crystal  system  theory  remark  result
bond scission N2O(a) → N2(a) + O(a) on Ru(0001) with an ethylbenzene adlayer of 1.3 molecules/nm²  1.59 nm² cell, PhEt: ethylbenzene  optB88-vdW//rev-vdW-DF2  the same calculation in rev-vdW-DF2 missed its lab check on clean surfaces' barriers  activation barrier from the adsorbed reactant 0.12 eV; reverse activation barrier from the separately adsorbed products 2.87 eV; energy of the transition state relative to the gas-phase reactant -1.33 eV
reaction SiH3N(CH3)2* → N(CH3)2* + SiH3* on Ni-terminated δ-Ni2Si(100) (axes b < a < c) precovered with 13.4 Si per nm²  1.05 nm² cell  RPBE//rev-vdW-DF2  the surface itself rearranges; the reactant is unbound in this method, so this means little  activation barrier from the adsorbed reactant 0.51 eV
Al(CH3CH(CH2)CH3)3F* → Al(CH3CH(CH2)CH3)2F* + CH3CH(CH2)CH3* on the Al/Ru-terminated RuAl(110) surface  -  optB88-vdW//rev-vdW-DF2  the same calculation in rev-vdW-DF2 missed its lab check  activation barrier from the adsorbed reactant 0.40 eV
breakup of surface-bound HCOOH into adsorbed HCO and OH fragments on the (110) face of molybdenum already carrying 1.8 CH2CHCHCH2 per square nanometer  1.12 nm² cell  r2SCAN+rVV10//rev-vdW-DF2  the same calculation in rev-vdW-DF2 missed its lab check on clean surfaces' barriers; the layer has a lower arrangement that the search missed  activation barrier from the adsorbed reactant 0.22 eV; reverse activation barrier from the separately adsorbed products 1.91 eV; energy of the transition state less that on the clean surface, both relative to the gas 0.01 eV
breakup of surface-bound Ir(CH2CHCH2)3 into adsorbed Ir(CH2CHCH2)2 and CH2CHCH2 fragments on the (211) face of iridium already carrying 7.7 NH per square nanometer  1.82 nm² cell  optB88-vdW//rev-vdW-DF2  the same calculation in rev-vdW-DF2 missed its lab check on clean surfaces' barriers  activation barrier from the adsorbed reactant 0.54 eV; energy of the transition state relative to the gas-phase reactant -1.18 eV; energy of the transition state less that on the clean surface, both relative to the gas 3.95 eV
PF3_ads → PF2_ads + F_ads on aluminum-terminated NiAl(100)  -  optB88-vdW//rev-vdW-DF2  the same calculation in rev-vdW-DF2 missed its lab check; further bonds break past the saddle  activation barrier from the adsorbed reactant 0.06 eV; energy of the transition state relative to the gas-phase reactant -2.36 eV
cyclo[CH(SiI2)CHCHCHCH](ad) → C5H5(ad) + SiI2(ad) reaction on the Si termination of HfSi(210) (unit cell with b < c < a)  -  rev-vdW-DF2  this method missed its lab check  activation barrier from the adsorbed reactant 0.43 eV
reaction Al(CH3CH(CH2)CH3)2* → Al(CH3CH(CH2)CH3)* + CH3CH(CH2)CH3* on Al/Cu-terminated θ-CuAl2(101)  -  optB88-vdW//rev-vdW-DF2  the same calculation in rev-vdW-DF2 missed its lab check  activation barrier from the adsorbed reactant 0.59 eV
NHNH* → NHN* + H* on Rh(100)  -  rev-vdW-DF2  this method missed its lab check  activation barrier from the adsorbed reactant 1.14 eV; energy of the transition state relative to the gas-phase reactant -1.99 eV
the reaction PF* → F* + P* on Ni/Si-terminated NiSi(010) (axes b < a < c)  -  r2SCAN+rVV10//rev-vdW-DF2  the same calculation in rev-vdW-DF2 missed its lab check  activation barrier from the adsorbed reactant 0.91 eV
reaction Ta((CH3)3CN)(HN(CH3)2)(N(CH3)2)2N* → Ta((CH3)3CN)(N(CH3)2)2N* + HN(CH3)2* on N-terminated ε-TaN(10-11)  -  RPBE//rev-vdW-DF2  -  activation barrier from the adsorbed reactant 0.29 eV
RuCl2(CO)3* → RuCl(CO)3* + Cl* on Ru/Si-terminated CsCl-type RuSi(110) with 14.4 Si/nm² preadsorbed  0.97 nm² cell  rev-vdW-DF2  this method missed its lab check on clean surfaces' barriers; the surface itself rearranges  activation barrier from the adsorbed reactant 0.59 eV; energy of the transition state relative to the gas-phase reactant -1.68 eV; energy of the transition state less that on the clean surface, both relative to the gas 1.19 eV
Al–(Me-amd) bond cleavage in Al(Me-amd)I2* on Al-terminated Ni2Al3(10-11), giving AlI2* + Me-amd*  Me-amd: N,N'-dimethylacetamidinate  r2SCAN+rVV10//rev-vdW-DF2  the same calculation in rev-vdW-DF2 missed its lab check; an adsorbate has partly split; only an estimate, as no saddle converged  activation barrier from the adsorbed reactant 1.53 eV
reaction Hf(MeCp)N* → HfN* + (MeCp)* on Hf/N-terminated HfN(100)  -  optB88-vdW//rev-vdW-DF2  the same calculation in rev-vdW-DF2 missed its lab check; DFT didn't follow the whole path  activation barrier from the adsorbed reactant 0.97 eV
Si3H8* → SiH3SiHSiH3* + H* over Si-terminated TaSi2(10-12) in the presence of 7.9 CH3 per nm²  1.53 nm² cell  rev-vdW-DF2  this method missed its lab check on clean surfaces' barriers; the surface itself rearranges; the layer rearranges into a lower form than its reference; an adsorbed state may be short-lived; it may split as it lands; the layer has a lower arrangement that the search missed; the saddle has no imaginary mode on a rigid slab; counts from the reactant's rearranged layer; the top may be too high, as its layer is in a higher form than the reactant's; the saddle is mainly another motion than the bond's breaking; further bonds break past the saddle  activation barrier from the adsorbed reactant 1.60 eV
the reaction TaCl* → Ta* + Cl* on Al-terminated Al3Ta(110) precovered with 8.6 C per nm²  1.4 nm² cell  RPBE//rev-vdW-DF2  the surface itself rearranges; the layer has a lower arrangement that the search missed; the saddle has no imaginary mode on a rigid slab; may include a further rebuilding of the surface  activation barrier from the adsorbed reactant 0.97 eV
Ti(CH3)Cl3* → Ti(CH3)Cl2* + Cl* over Al-terminated Al3Ti(110) in the presence of 7.1 CH3 per nm²  1.4 nm² cell  optB88-vdW//rev-vdW-DF2  the same calculation in rev-vdW-DF2 missed its lab check on clean surfaces' barriers; an adsorbed state may be short-lived; the layer has a lower arrangement that the search missed; the surface itself rearranges; the layer rearranges into a higher form than its reference, and a lower one may exist; the search may have missed a lower arrangement of the layer; the layer is metastable; a lower path may have been missed; only an estimate, as no saddle converged  activation barrier from the adsorbed reactant 1.72 eV
surface reaction SiBrI3_ads → SiBrI2_ads + I_ads on tetragonal MoSi2(110) terminated by both Mo and Si atoms  -  r2SCAN+rVV10//rev-vdW-DF2  the same calculation in rev-vdW-DF2 missed its lab check; the barrier may be too low, as DFT didn't follow the whole path  activation barrier from the adsorbed reactant 0.32 eV; energy of the transition state relative to the gas-phase reactant -2.72 eV
SiH2I2* → SiH2I* + I* over Si-terminated Mo3Si(110) in the presence of 3.7 PF3 per nm²  1.35 nm² cell  r2SCAN+rVV10//rev-vdW-DF2  the same calculation in rev-vdW-DF2 missed its lab check on clean surfaces' barriers; the layer rearranges into a higher form than its reference, and a lower one may exist; only an estimate, as no saddle converged  activation barrier from the adsorbed reactant 0.07 eV; reverse activation barrier from the separately adsorbed products 0.77 eV; energy of the transition state relative to the gas-phase reactant -0.90 eV; energy of the transition state less that on the clean surface, both relative to the gas 0.92 eV
CH3CHC* → CH2CHC* + H* step on Al-terminated D0₂₃-ZrAl3(110)  -  optB88-vdW//rev-vdW-DF2  the same calculation in rev-vdW-DF2 missed its lab check  activation barrier from the adsorbed reactant 1.24 eV
step SiF3N(CH3)2* → N(CH3)2* + SiF3* on the (131) surface of C54-TiSi2 (a < b < c) with Si/Ti termination  -  r2SCAN+rVV10//rev-vdW-DF2  the same calculation in rev-vdW-DF2 missed its lab check; DFT didn't follow the whole path  activation barrier from the adsorbed reactant 0.28 eV; energy of the transition state relative to the gas-phase reactant -0.94 eV
reaction Cu(hfac)2* → Cu(CF3C(O)CC(CF3)O)(hfac)* + H* on Al/Cu-terminated η2-CuAl(001) (axes b < c < a)  hfac: hexafluoroacetylacetonate  rev-vdW-DF2  this method missed its lab check; it probably has a faster way to split; only an estimate, as no saddle converged; further bonds break past the saddle  activation barrier from the adsorbed reactant 1.07 eV; energy of the transition state relative to the gas-phase reactant -4.17 eV
the reaction SiFI2* → SiFI* + I* on Si-terminated Mo5Si3(110)  -  r2SCAN+rVV10//rev-vdW-DF2  the same calculation in rev-vdW-DF2 missed its lab check; further bonds break past the saddle  activation barrier from the adsorbed reactant 0.12 eV
decomposition of CH3C(C)NCCHN* to CH3C(C)NC* + HCN* on the (110) face of CoAl terminated by both aluminum and cobalt and carrying 14.3 Al adatoms per square nanometer  0.91 nm² cell  optB88-vdW//rev-vdW-DF2  the same calculation in rev-vdW-DF2 missed its lab check on clean surfaces' barriers; an adsorbed state may be short-lived; the barrier may be too high, as the path starts above the reactants' lowest state; the surface itself rearranges; the barrier may be too low, as DFT didn't follow the whole path  activation barrier from the adsorbed reactant 1.85 eV
reaction Zr(CH3)Cp2* → ZrCp2* + CH3* on Si-terminated ZrSi2(021) (axes c < a < b)  -  RPBE//rev-vdW-DF2  -  activation barrier from the adsorbed reactant 0.43 eV
reaction Co(CH2CHCH2)(CO)3* → Co(CO)3* + CH2CHCH2* on Co/Si-terminated CoSi(100) precovered with 15.4 H per nm²  1.56 nm² cell  optB88-vdW//rev-vdW-DF2  the same calculation in rev-vdW-DF2 missed its lab check on clean surfaces' barriers; an adsorbed state may be short-lived; DFT didn't follow the whole path  activation barrier from the adsorbed reactant 0.70 eV